Simulation summary

| Compound | Case | Functional | Remark | Et − Ev (+1/0), 4H-SiC [eV] | Et − Ev (0/-1), 4H-SiC [eV] |
|---|---|---|---|---|---|
| threefold-coordinated Si with two C and one N neighbours and an unpaired dangling bond, near the nitrided SiO2/4H-SiC(11-20) interface | 0.7 Å on the 4H-SiC side of interface 1 | TASK | one site in one model; the same calculation in HSE06 failed its lab check | 1.03 | 2.59 |